Computed values

We ran transition-state theory on r²SCAN+rVV10 on one CO2 molecule in amorphous silicon oxycarbide with 9% C and no H (modelled as Si42C10O64) (at one cell's bottleneck, in a ring of 6 Si, 2 C and 4 O atoms, centred 1.61 Å from the nearest atom of the undisturbed glass, closest contact O to O 2.32 Å) (remark: not checked against measurements; the glass is a bond-switching model; may hold only below about 10^3 Pa; for the intact gas, which may also react with the glass; uncertain by an order of magnitude or more; a real film may be far more permeable) and found that its base-10 logarithm of the gas permeability of that cell in mol/(m·s·Pa) at 25 °C in the dilute limit is -66.9.

When the point defect C$_{\mathrm{O}}$ in monoclinic HfO$_{2}$ (O site, CN = 3 (Hf), d$_{avg}$ = 2.08 Å, M = 0 μB (q = +4), 1 μB (q = +3), metastable at q = +3) is calculated with HSE06 (remark: it has rearranged away from the named sites), the ΔQ (+4/+3) is 2.63 amu^½ Å and the max. atomic displacement, +4/+3 is 0.18 Å.

We ran RPBE//rev-vdW-DF2 on an adlayer of atomic Cl on Si-terminated TaSi2(10-12) (1.53 nm² cell) (remark: not checked against measurements) and found that its E$_{f}$ per adsorbate at 0.7 nm⁻² (average, referenced to Cl$_{2}$(g)) is -1.81 eV, its E$_{f}$ per adsorbate at 2.6 nm⁻² (average, referenced to Cl$_{2}$(g)) is -1.80 eV, its E$_{f}$ per adsorbate at 3.9 nm⁻² (average, referenced to Cl$_{2}$(g)) is -1.80 eV, its E$_{f}$ per adsorbate at 5.2 nm⁻² (average, referenced to Cl$_{2}$(g)) is -1.80 eV and its E$_{f}$ per adsorbate at 6.5 nm⁻² (average, referenced to Cl$_{2}$(g)) is -1.74 eV.

When interstitial H in non-crystalline In-Zn oxide of metal ratio In:Zn = 1:3 (avg. over sites) is calculated with HISS (remark: a learned potential made the glass; not checked against measurements; some of its traps are shallow in r2SCAN, and may ionise in a larger cell), the energy of a hydroxyl with two nearby trapped electrons relative to the hydride in charge state -1 is 0.06 eV.

We ran ωB97X-D3(BJ) on gaseous Zr(MeCp)Me⁺ (doublet, cation of: methyl(methylcyclopentadienyl)zirconium) and found that its Hirshfeld charge q(Zr) is 0.84 e, its total Hirshfeld charge of the CH₃C₅H₄ fragment is 0.25 e, its q$_{Hirshfeld}$(CH₃) is -0.08 e, its Hirshfeld spin population on the Zr atom is 0.88, its sum of Hirshfeld atomic spin populations over the methylcyclopentadienyl (MeCp) ligand is 0.11 and its Hirshfeld spin on the Me ligand is 0.02.

When t-phase ZrO$_{2}$ (P42/nmc) with 3.12% Sr (cation-site basis) and 1.56% compensating O vacancies (O-site basis) (polar-phase (111) in-plane lattice, ε$_{∥}$ = +2%, this phase in its lowest-energy epitaxial orientation, single quasirandom Zr$_{31}$SrO$_{63}$ supercell) is calculated with PBEsol (remark: not checked against measurements; the tetragonal cell is distorted, and is tetragonal only on average), the average high-frequency dielectric constant ε$_{∞}$ is 5.45.

We ran PBEsol on rescaled r²SCAN geometries on a free-standing 0.43 nm diameter [100] nanowire of CuAl2 (space group I4/mcm) (6 atoms per repeat, as Al4Cu2, 300 K, current along the wire) (remark: not checked against measurements; partly reconstructed from the ideal cut) and found that its ballistic electrical conductance for a chemical potential shift of -0.2 eV is 3.83 G₀, its ballistic electrical conductance for a chemical potential shift of -0.1 eV is 2.97 G₀, its ballistic electrical conductance for a chemical potential shift of +0.1 eV is 2.00 G₀ and its ballistic electrical conductance for a chemical potential shift of +0.2 eV is 2.00 G₀.

We ran transition-state theory on optB88-vdW//r²SCAN+rVV10 (no better than guessing on published processes) on the initial uptake of HfCl4 after the inhibitor trimethoxy(propyl)silane (100 Pa; a layer with a one-molecule gap in each cell wherever it stays) on H-passivated Si(100)-2×1 surface (one H per dimer atom) relative to amorphous SiO$_{2}$ with 4.1 OH groups per nm² (partial pressure of the precursor: 10 Pa) (remark: r2SCAN+rVV10 missed its lab check on sticking probabilities; first steps on ideal surfaces, not a film's selectivity; one patch of a glass that a learned potential made; the limits are for a further step that takes 1 s or no time; the slab has a lower form; this approach missed its lab check on selectivity) and found that its lower bound of the common logarithm of the H-terminated Si to SiO$_{2}$ uptake-rate ratio at T = 150 °C is -18.9, its lower bound of the common logarithm of the H-terminated Si to SiO$_{2}$ uptake-rate ratio at T = 250 °C is -16.1, its lower bound of the common logarithm of the H-terminated Si to SiO$_{2}$ uptake-rate ratio at T = 350 °C is -14.2, its upper bound on log₁₀[r$_{uptake}$(H-terminated Si)/r$_{uptake}$(SiO$_{2}$)] at T = 150 °C is -12.3, its upper bound on log₁₀[r$_{uptake}$(H-terminated Si)/r$_{uptake}$(SiO$_{2}$)] at T = 250 °C is -10.8 and its upper bound on log₁₀[r$_{uptake}$(H-terminated Si)/r$_{uptake}$(SiO$_{2}$)] at T = 350 °C is -9.7.

When the reaction [C2H3O2]* + MoOF4 → F* + [C2H3O2]MoOF3 at a full inhibitor layer of acetic acid (bound by AcOH + NH2* → C2H3O2* + NH3; 4.3 per nm²), less one molecule per cell, on a-Si$_{3}$N$_{4}$ with 4.3 NH$_{2}$/nm² and 4.3 NH/nm² (A = 1.16 nm², P = 10 Pa) is calculated with transition-state theory on rev-vdW-DF2//r²SCAN+rVV10 (remark: not checked against measurements; from a constrained structure, not a true saddle; its edge-sharing tetrahedra may be unusually reactive; one patch of a glass that a learned potential made; the slab has a lower form; with estimated vibrations), the log10 of the net turnover frequency in s⁻¹ at 250 °C, neglecting competing reactions is -6.9, the log10 of the net turnover frequency in s⁻¹ at 400 °C, neglecting competing reactions is -5.3 and the log10 of the net turnover frequency in s⁻¹ at 550 °C, neglecting competing reactions is -4.3.

We ran harmonic transition-state theory on RPBE//rev-vdW-DF2 on the loss of one N atom from adsorbed NBN to the Mo(110) surface, leaving BN* and N* and found that its log10 of the forward rate constant in s⁻¹ at 200 °C is 3.4, its log10 of the forward rate constant in s⁻¹ at 300 °C is 5.1, its log10 of the forward rate constant in s⁻¹ at 400 °C is 6.4 and its log10 of the reverse rate coefficient in s⁻¹ per surface site at 300 °C, for unit coverages of the reacting species is 2.3.

We ran r²SCAN on a self-supporting film (orientation (0001), thickness 4.93 nm) of MoP (space group P-6m2, #187) (thickness 31 atomic layers, two Mo-terminated surfaces, T = 300 K, I ∥ [11-20], resolved by atomic-sphere weights) and found that its fraction of the ballistic conductance carried by layer 7 from the top (Mo) is 5.4 %, its fraction of the ballistic conductance carried by layer 8 from the top (P) is 0.4 %, its fraction of the ballistic conductance carried by layer 9 from the top (Mo) is 5.3 %, its fraction of the ballistic conductance carried by layer 10 from the top (P) is 0.3 %, its fraction of the ballistic conductance carried by layer 11 from the top (Mo) is 5.4 % and its fraction of the ballistic conductance carried by layer 12 from the top (P) is 0.3 %.

We ran HSE06 on C on Si's site next to interstitial Cr in diamond cubic Si (space group Fd-3m) (charge 0, spin 2, about Cs symmetry, nucleus: Si with 4 Si at 2.31 to 2.39 Å and 1 Cr at 2.57 Å, 2.57 Å from the atom with the most spin) (remark: the isotropic part lacks core polarization) and found that its isotropic ²⁹Si hyperfine parameter A$_{iso}$ is 6.88 MHz and its ²⁹Si anisotropic hyperfine parameter b (with A∥ = a + 2b) is 0.28 MHz.